Formula  Symmetry  Case  Theory  Remark  Result
4H-SiC(0001) surface whose top silicon atoms each carry one chemisorbed OH  -  surface O atom (bonded to H and Si, and to Al of the adsorbate; level with the adsorbate-free surface's top heavy atom; one of 3 alike) beside intact adsorbed AlCl3, surface coverage 1.02 nm⁻²  PBEsol ΔSCF on r²SCAN+rVV10 geometries  its lab check passed, but had no case like this; an idealized termination  O 1s core-electron binding energy (CEBE) from the adsorbate-free substrate's vacuum level on a scale anchored to one measured line 537.65 eV
α-Al₂O₃  R3̄c  Hf–O defect pair (Hf_Al–Oᵢ), charge +1, C1 symmetry, local vibrational mode: the 2nd highest of 2, mainly a stretch of Al-O  r2SCAN meta-GGA  its lab check passed, but had no case like this; may lie within the host's longitudinal optical band  harmonic vibrational frequency 919 cm-1; ω_harm (¹⁶O→¹⁸O at defect O) 910 cm-1
a-InGaZnO₄ (cooling rate 270 K/ps)  -  Zn atom (neighbours O at 1.85, 1.93, 2.06 and 2.16 Å; nearest metal In at 2.98 Å; 2.73 Å from the defect) at interstitial H (charge +1; as a hydroxyl; nearest metals Zn at 2.6 Å, Zn at 2.6 Å, Zn at 2.7 Å, In at 2.9 Å and Ga at 3.1 Å)  HSE06 ΔSCF on r²SCAN geometries  not checked against measurements; a learned potential made the glass; without the cell's charged background, about 0.2 eV higher per unit of positive charge  Zn 2p binding energy relative to the average for zinc in the defect-free film 0.24 eV
gas-phase ion-pair formation e⁻ + BH2(NHMe) → BH2⁻ + NHMe⁺ (rearranged) + e⁻  -  -  r²SCAN-D4//ωB97X-D3(BJ)  not checked against measurements; a ground state's spin is unsure  Eth (thermochemical, 0 K) 11.26 eV
calcium nitride (Ca₂N)  R3̄m  r2SCAN lattice parameters and atomic positions  LAK  without dispersion, so weakly bound layers or chains may lie too far apart  G/A (ballistic) across (0001) 0.0707 ×10¹⁵ S/m²; G/A (ballistic) across (101̄0) 0.287 ×10¹⁵ S/m²; G/A (ballistic) across (112̄0) 0.290 ×10¹⁵ S/m²; G/A (ballistic) across (101̄1) 0.285 ×10¹⁵ S/m²
superlattice of alternating rutile TiO₂ and SiO₂ layers in the (110) orientation  -  2 and 1 cation planes in turn, stress-free, space group Cmmm, the ideal rutile cell's axes a ≤ b  DFT-LDA  not checked against measurements; functionals give different space groups  lattice constant a 4.449 Å; unit-cell dimension b 4.449 Å; lattice parameter c 2.833 Å; V/f.u. 28.03 Å³; maximum deviation of the cell angles from 90° 0.2 degrees
reaction RhCp(CO)2(g) + 10 HCOOH(g) → Rh(s) + 17 CO(g) + 15/2 H2(g) + 5 H2O(g)  -  -  ωB97M-V with measured sublimation enthalpies  this method missed its lab check  ΔH(298 K) of reaction 9.20 eV
H-passivated Si(111) surface with one H per top-layer Si  -  ordered monolayer of the alkene C13H26 (Si-H* + R-CH=CH2 → Si-CH2CH2R*, R = undecyl), 3.13 molecules/nm², 2 per cell  BEEF-vdW on rev-vdW-DF2 geometries  not checked against measurements  ΔE_rxn per molecule (vs uncoated surface + gas, negative if favourable) -1.84 eV
gaseous AlH(CF3)  -  name: hydrido(trifluoromethyl)aluminium  ωB97M-V without VV10//ωB97X-D3(BJ)  not checked against measurements  isotropic static electronic polarizability 7.91 Å³
Sb in place of one Ir atom 0.8 Å below the Si-terminated IrSi(011) surface  -  axes b < a < c, Sb relaxes off the site  rev-vdW-DF2  this method missed its lab check on pure metals; metastable, as the impurity lies lower away from the site  substitutional incorporation energy (Sb source: gaseous SbH₃ minus 3/2 H₂, Ir sink: crystalline Ir) -0.99 eV
perovskite SrTiO3  -  (110) film clamped to the lattice of SrVO3, space group Imma, pseudocubic axes a ≤ b  DFT-LDA  not checked against measurements; functionals disagree on whether it's polar; omits the quantum motion that keeps real SrTiO3 non-polar  formal-charge ionic polarization 0.0 μC/cm2
MoS₂ monolayer with an F adatom density of 1.4 nm⁻²  -  reaction 1/2 F2(g) → F(surface), 1.40 nm^2 surface supercell  r²SCAN+rVV10  not checked against measurements  avg. reaction energy, zero to current coverage -0.94 eV
lutetium silicide (LuSi)  Cmcm  C incorporated on the Si sublattice  DFT (PBEsol)  not checked against measurements  ΔEf relative to the most stable C site (Lu-rich limit set by E_f = 0 for a native defect) 0.00 eV; ΔEf relative to the most stable C site (Si-rich limit set by E_f = 0 for a native defect) 2.47 eV; formation energy above that of the most favorable C site, for chemical potentials at the middle of their allowed range 0.70 eV
the gas-phase dissociative ionization e⁻ + GaH(NH2) → Ga(NH2)⁺ + H + 2 e⁻  -  -  PBE0-D3(BJ)//ωB97X-D3(BJ)  not checked against measurements  Eth (thermochemical, 0 K) 9.74 eV
Cu(acac)2 → Cu(CH₃C(O)CHC(CH₂)O)(acac) + H (all species adsorbed on Cu(111))  -  acac: acetylacetonate  rev-vdW-DF2  this method missed its lab check  barrier height from the adsorbed reactant to the transition state 1.10 eV; ETS − E(gas-phase reactant) -0.45 eV
zincite (ZnO)  -  In–vacancy defect pair (In_Zn–V_Zn), charge +1, spin 1, about Cs symmetry, nucleus: Zn with 4 O at 1.94 to 2.00 Å, 2.0 Å from the atom with the most spin, mean of 2 alike, the higher in isotropic coupling's size of 2 such  PBEsol on HSE06 geometries  the isotropic part lacks core polarization  ⁶⁷Zn Fermi contact parameter a -7.95 MHz; b(⁶⁷Zn) (hyperfine convention A∥ = a + 2b) -1.14 MHz
the gas-phase dissociative ionization e⁻ + WF5(OEt) → WF5 + OEt⁺ (rearranged) + 2 e⁻  -  -  ωB97M-V//ωB97X-D3(BJ)  not checked against measurements  Eth (thermochemical, 0 K) 10.00 eV
amorphous Si3N4 with 4.3 NH2 and 4.3 NH per nm²  -  reaction N-H* + AlH3(NMe3) → N-AlH2(NMe3)* + H2 (AlH3(NMe3) = trihydrido(trimethylamine)aluminium), 1.16 nm² cell  ωB97M-V//r²SCAN+rVV10  not checked against measurements; its edge-sharing tetrahedra may be unusually reactive; one patch of a glass that a learned potential made; the slab has a lower form  ΔE, separated reactants → adsorbed products -1.24 eV; net reaction energy with reactants and products at infinite separation -1.11 eV; reaction energy including product desorption, relative to the separated reactants, with the surface annealed -1.29 eV; desorption energy of the gaseous by-product 0.13 eV
gas-phase electron-impact dissociative ionization LuO + e⁻ → Lu⁺ + O + 2e⁻  -  -  ωB97M-V//ωB97X-D3(BJ)  not checked against measurements  Eth (thermochemical, 0 K) 11.77 eV
substitutional Ti_Hf in the Ti₃AlC(001)-electrode/a-HfO₂/Ti₃AlC(001)-electrode stack  -  2.2 Å from the outermost electrode layer at interface 1, site with 1 Al + 5 O nearest neighbours, areal density 7.2×10¹³ cm⁻²  r2SCAN meta-GGA  one site in one model; includes a wider rearrangement of the stack; the oxide holds a little charge at the Fermi level; only its sign was checked against measurements  ΔΦB,n (> 0 when the effective work function increases) 0.17 eV
amorphous indium gallium zinc oxide with an atomic ratio of In:Ga:Zn = 2:1:3  -  In atom (neighbours O at 2.06, 2.06, 2.08, 2.17 and 2.29 Å; nearest metal Zn at 3.28 Å; 4.36 Å from the defect) at an O vacancy (charge +1; the missing O was bonded to 2 In and 2 Zn; nearest metals Zn at 2.0 Å, In at 2.0 Å, In at 2.4 Å, Zn at 2.8 Å and In at 3.4 Å)  HSE06 on r²SCAN geometries  a learned potential made the glass; it may ionize in a larger cell; this form is never the stable one in HSE06  s-projected atomic spin population (PAW sphere) 0.003 electrons; p-orbital spin population in the atom's PAW sphere 0.000 electrons; d spin density integrated over the atom's PAW sphere 0.000 electrons
α-cristobalite SiO2(101) with 4.9 single silanols per nm²  -  reaction O-WF5* + H2O → O-WF4(OH)* + HF (co-reactant's ligand exchange; following O-H* + WF6 → O-WF5* + HF; the grafted W is bonded to one O of the surface), 1.63 nm² cell  RPBE//r²SCAN+rVV10  r2SCAN+rVV10 missed its lab check on barriers  activation barrier relative to the adsorbed state 1.30 eV; ETS relative to separated reactants 0.91 eV; reverse barrier from the adsorbed products 0.00 eV; overall reaction barrier, maximum energy rise from any state to a subsequent state, including product desorption 1.30 eV
HfO₂ (amorphous, 6.7 surface OH per nm²)  -  C atom (bonded to 2 H and 2 C; one of 2 alike) of intact adsorbed BuOH, surface coverage 0.84 nm⁻²  PBEsol ΔSCF on r²SCAN+rVV10 geometries  its lab check passed, but had no case like this; one small patch, and a learned potential made the glass  C 1s core-electron binding energy (CEBE) from the adsorbate-free substrate's vacuum level on a scale anchored to one measured line 289.58 eV
amorphous Si₃₆O₇₅H₆ cell representing SiO₂ with one OH per six silicon atoms  -  one Ne atom, one cell's bottleneck, 13 Si/13 O ring, center 1.86 Å from nearest undisplaced glass atom, min. contact Ne–H 2.26 Å  r²SCAN on r²SCAN+rVV10 geometries  not checked against measurements; the glass is a bond-switching model; the top is approximate, as no saddle converged  activation energy for permeation, from the gas phase to the top of the easiest path through the glass 0.40 eV; migration barrier from the lowest-energy site to the highest saddle point on the most favorable path through the glass 0.48 eV
β-Ga2O3  C2/m  Cr on Ga's site, on the Ga site with 6 O neighbours at a mean 2.00 Å, net spin 2 μB at charge +1 and 3 μB at charge 0  HISS  such barriers missed their lab check, and real ones can be far lower  classical barrier to electron trapping by the defect in charge state +1, from configuration-coordinate curves 1.71 eV; activation barrier for capture of an electron at charge +1, Marcus model 2.05 eV
a free-standing (111) film of 5 cation layers cut from monoclinic (P21/c) ZrO2  -  1×2 cell, bare  LDA on r²SCAN+rVV10 geometries  not checked against measurements  surface energy (mean of both faces) 1.5 J m-2; energy with respect to the bulk monoclinic (P21/c) phase 468.3 meV per cation; abs(E_vac(top face) − E_vac(bottom face)) 0.00 eV
Sr₂TiO₄ in the Ruddlesden-Popper structure with 1 substitutional Sn on the Ti sublattice per 4-formula-unit cell  -  stress-free, space group P4/m, the ideal Ruddlesden-Popper cell's axes a ≤ b, single domain at 0 K and fixed strain  DFT (PBEsol)  the same calculation in r2SCAN+rVV10 missed its lab check  average static dielectric constant 78.1; static κ along the a axis 108; static relative permittivity along the b axis 108; total (ionic + electronic) dielectric constant in the c direction 18.5
bare W(110) surface  -  reaction C5H13O2Si* + H2 → C5H14O2Si + H* at a full inhibitor layer of trimethoxy(propyl)silane (bound by Si(nPr)(OMe)3 → SiC5H13O2* + CH2O* + ½ H2; 2.0 per nm²), simulation cell cross-section 1.48 nm²  rev-vdW-DF2//r²SCAN+rVV10  r2SCAN+rVV10 missed its lab check on layers' densities and losses; a higher saddle may lie on the way; the reference surface relaxed to a lower form  ETS relative to the separated reactants -0.06 eV; largest barrier from any local minimum along the path 0.93 eV
gas-phase dissociative ionization e⁻ + Hf(NH2)3(NMe2) → Hf(NH2)2(NMe2) + NH2⁺ + 2 e⁻  -  -  r²SCAN-D4//ωB97X-D3(BJ)  not checked against measurements  Eth (thermochemical, 0 K) 15.42 eV
aqueous [Fe(CH5N)(H2O)5]³⁺  -  octahedral, sextet, ligand bound by 1 amine N; ligand, in any protonation state: methylamine  B3LYP-D4/C-PCM with no outer waters  -  bond distance d(O–H) for the H with the most positive atomic charge 0.974 Å; E_ZPE 501.1 kJ mol⁻¹; ligancy of Fe 6
amorphous Si₄₀O₇₀ (SiOₓ, x = 1.75)  -  reaction Si-Si + HF → Si-F + H-Si of one molecule with one Si-Si bond, at one representative 2.38 Å bond, attacked Si coordinated to 3 O and 1 Si, leaving Si coordinated to 3 O and 1 Si at 109°, 110° and 117° to that bond  PBE0-D3(BJ) on r²SCAN+rVV10 geometries  barely checked against measurements; the glass is a bond-switching model; other bonds change too; probably about 0.2 eV too low, to judge by coupled cluster on molecules  energy of the activated complex relative to the free gas and the bare glass 1.68 eV; E_act with respect to the molecule's most favorable state next to the bond 1.98 eV
electron-attachment-induced H₂O loss from gas-phase GeF₄(OH₂) giving GeF₄⁻  -  -  B2GP-PLYP-D3(BJ)//ωB97X-D3(BJ)  not checked against measurements  Eth (thermochemical, 0 K) -1.11 eV